{"compound": "the reaction Al(CH3CH(CH2)CH3)(Cp)* → Al(Cp)* + CH3CH(CH2)CH3* on Al-terminated Al3Ti(110)", "method": "harmonic transition-state theory on r2SCAN+rVV10//rev-vdW-DF2", "remark": "the same calculation in rev-vdW-DF2 missed its lab check on barriers; no saddle, as the path falls straight to the products", "log10 k_fwd (s⁻¹) at 200 °C": 11.8, "log10 k_fwd (s⁻¹) at 300 °C": 12.0, "log10 k_fwd (s⁻¹) at 400 °C": 12.1, "log10 kb (s⁻¹ per site, unit coverages) at 300 °C": 11.1}
{"compound": "H-transfer step from adsorbed MoHO2Br to the Mo(110) surface, MoHO2Br* → MoO2Br* + H*", "method": "harmonic transition-state theory on r2SCAN+rVV10//rev-vdW-DF2", "remark": "the same calculation in rev-vdW-DF2 missed its lab check on barriers", "log10 k_fwd (s⁻¹) at 200 °C": 8.9, "log10 k_fwd (s⁻¹) at 300 °C": 9.7, "log10 k_fwd (s⁻¹) at 400 °C": 10.3, "log10 kb (s⁻¹ per site, unit coverages) at 300 °C": 7.8}